DFT results

When the (011) surface of CuZn3InS5 [P1] is calculated with r2SCAN meta-GGA, the surface energy is 0.48 J/m².

We ran r2SCAN meta-GGA on YAg [Pm-3m] (elements: metals) and found that its energy of the cheapest swap of two unlike atoms is 2.16 eV.

When the (001) surface of TiTa3B4 [Pmm2] is calculated with PET-MAD, on structures that it relaxed and DFT didn't (remark: on the Ti side of (001), O nearest to Ti, H to B), the barrier to splitting adsorbed H2O by a learned potential, which relaxed the structures is 0.20 eV and the transition-state energy for splitting H2O by a learned potential, which relaxed the structures is -0.75 eV.

We ran r2SCAN meta-GGA on MgTe2O5 [Pbcn] and found that its density is 5.11 g/cm³, its energy above competing phases is 10 meV/atom and its cohesive energy is 4.16 eV/atom.